First-principles data

## Hf2TiTe6 [P-3m1], neutral Ti vacancy, 36-atom cell, from the pure elements
r2SCAN+D3(BJ) results
formation energy: 3.9 eV

## GaPSe3Te [P1], substitutional silicon on the gallium site (Si_Ga), 1-in-6 replacement
DFT (PBEsol) results
calculated widest gap near the Fermi level: 0.497 eV
calculated gap between filled and empty levels: 0.000 eV

## zirconium titanium nitride ZrTi4N2 [R-3m], neutral zirconium-on-titanium antisite (Zr_Ti) (site 1 of 2), supercell size: 28 atoms
MS-B86bl results
density of states within about 0.4 eV of the Fermi level: 0.855 states/eV per atom

## MnAl6 intermetallic [Cmcm], substitutional cadmium on the aluminum site (Cd_Al) (site 1 of 3), 1-in-36 replacement
DFT-LDA results
density of states within about 0.4 eV of the Fermi level: 0.362 states/eV per atom

## calcium zinc phosphide CaZnP [C2/m], (001) slab, thickness t = 12.5 Å
PBEsol+D3(BJ) results
ionization energy: 3.0 eV

## VNbO4 [Pmma]
r2SCAN meta-GGA results
volume: 18 Å³ per atom

## HgCdSeTe [R3m], neutral tellurium vacancy defect (v_Te), 28-atom simulation cell, with respect to the elemental phases
WC results
remark: doubtful: it includes the strain energy of another functional's geometry
formation energy: 2.2 eV

## Fe2Pt2Ni7 intermetallic [C2/m]
r2SCAN meta-GGA results
density of states within about 0.4 eV of the Fermi level: 0.902 states/eV per atom
spin polarisation near the Fermi level: -66.75 %
largest spin moment on one atom: 3.061 μB

## calcium oxide CaO [P63/mmc], (10-11) slab, thickness t = 8.3 Å
HISS results
ionization energy: 6.6 eV

## MgZn2SSe2 [I-4m2]
SevenNet-0 (machine-learned potential) results
formation energy: -0.9 eV per atom

## HfRhPtIn intermetallic [I-4m2]
DFT (PBEsol) results
remark: without LO-TO splitting
highest zone-center phonon: 186 cm⁻¹

## fergusonite LuNbO4 [C2/c]
HSE06 hybrid DFT results
calculated band gap: 5.3 eV

## Au6CuSn12 intermetallic [R-3], (10-11) slab, thickness t = 7.7 Å
optB86b-vdW results
work function: 4.3 eV

## zirconium tantalum germanide Zr5TaGe4 [P4/m], neutral zirconium vacancy defect (v_Zr) (6-fold site), 30-atom simulation cell, with respect to the elemental phases
PET-MAD-S 1.6 (machine-learned potential) results
formation energy: 3.5 eV

## Sr3Ag2 intermetallic [R-3], substitutional barium on the strontium site (Ba_Sr) (14-fold site), dopant: Ba, 11.1%
r2SCAN meta-GGA results
density of states within about 0.4 eV of the Fermi level: 0.756 states/eV per atom

## magnesium scandium tin silicide Mg2Sc4Sn3Si [Amm2]
SCAN+rVV10 results
density of states within about 0.4 eV of the Fermi level: 0.450 states/eV per atom

## FeSi-type RuSi [P213], Se substituting for Ru, 1 in 16
HSE06 hybrid DFT results
calculated gap between filled and empty levels: 0.000 eV
net spin moment of the cell: 2 μB
largest spin moment on one atom: 0.258 μB

## covellite CuS
TM results
density of states within about 0.4 eV of the Fermi level: 0.339 states/eV per atom

## titanium chromium aluminum nitride Ti4CrAlN2 [P-6m2], (11-20) slab, thickness t = 5.9 Å
r2SCAN meta-GGA results
remark: doubtful
magnetic moment: 0.2 μB per atom

## Rb3LaCl6 [R-3], neutral La-on-Rb antisite (site 2 of 2), 30-atom cell
DFT (PBEsol) results
mean outward shift of the defect site's first shell of neighbours: -0.322 Å
largest shift of a host atom: 1.436 Å

## K4Ag2SbBi [Amm2]
N12 results
electron effective mass: 0.19 electron masses

## zirconium tantalum niobium nitride Zr2TaNb3N6 [Pm], substitutional phosphorus on the nitrogen site (P_N) (next to 3 Nb and 3 Zr), 1-in-12 replacement
SG4 results
remark: doubtful: it includes the strain energy of another functional's geometry
substitution energy: 3.4 eV

## Ba3As2Sb [P-62m]
r2SCAN meta-GGA results
elastic constant C44: 18.09 GPa
Poisson's ratio (Hill average): 0.297
longitudinal speed of sound in a polycrystal: 3.355 km/s
transverse speed of sound in a polycrystal: 1.804 km/s
elastic Debye temperature: 177.0 K

## SrWGaO5 [C2/c], Ta substituting for W, 1 in 4
HSE06 hybrid DFT results
density of states within about 0.4 eV of the Fermi level: 0.172 states/eV per atom